First-principles data

We ran hybrid DFT (HSE06) on the (Pt(Si) + S(Si)) complex in Si (charge -1, spin 1/2, about Cs symmetry, nucleus: Pt with 4 Si at 2.35 to 2.79 Å and 1 S at 2.40 Å, part of the defect and with the most spin) (remark: transition-metal guests' couplings missed their lab check; this charge is never the stable one; much of the isotropic part may be the PAW potential's error; the orbital term is left out, and may be large) and found that its principal ¹⁹⁵Pt hyperfine value (smallest in size) is 264 MHz, its principal ¹⁹⁵Pt hyperfine value (middle in size) is -468 MHz, its principal ¹⁹⁵Pt hyperfine value (largest in size) is -607 MHz and its core-polarization part of the isotropic ¹⁹⁵Pt hyperfine coupling is -126 MHz.